Simulation summary

Li2TlAsS4 (I-42m)
functional: SCAN
remark: doubtful
harmonic mean of the directional hole effective masses: 0.546 m0

monoclinic BiIn₂GaTe₆ (Cm, monoclinic)
functional: rev-vdW-DF2
remark: doubtful
harmonic mean of the directional hole effective masses: 0.427 m0

NaIBr (Cm)
functional: PBEsol
remark: doubtful
harmonic mean of the directional hole effective masses: 0.257 m0

trigonal Sn₄HfS₄Se₆ (P3m1, trigonal)
functional: rev-vdW-DF2
harmonic mean of the directional hole effective masses: 0.733 m0

KAu2PSe4 (I222)
functional: WC
harmonic mean of the directional hole effective masses: 0.546 m0

rhombohedral Ba₃Y₄O₉ (R3, rhombohedral), +2% biaxial strain in the (10-10) plane, other dimensions held
functional: PBEsol
harmonic mean of the directional hole effective masses: 1.405 m0
total energy per atom referenced to zero strain: 9.392 meV/atom
average of the two in-plane principal stresses (tension taken as positive): 4.614 GPa

InAl5P2As4 (Cm)
functional: mBJ
harmonic mean of the directional hole effective masses: 0.352 m0

rhombohedral Y₄Ti₃O₁₂ (R-3, rhombohedral)
functional: LAK
harmonic mean of the directional hole effective masses: 1.101 m0

rhombohedral IGZO (InGaZnO₄) (R3m, rhombohedral), +4.5% shear strain between [11-20] and [1-100]
functional: vdW-DF-C09
remark: doubtful
harmonic mean of the directional hole effective masses: 1.086 m0

rhombohedral CuGaTi₂O₆ (R3, rhombohedral), -3.6% biaxial strain in the (10-10) plane
functional: mBJ
remark: doubtful
harmonic mean of the directional hole effective masses: 6.438 m0

Sr4Hf3O10 (I4/mmm), at 5 GPa
functional: TASK
harmonic mean of the directional hole effective masses: 1.402 m0

monoclinic AlGa₃S₄Br₄ (Cm, monoclinic)
functional: LDA
harmonic mean of the directional hole effective masses: 1.069 m0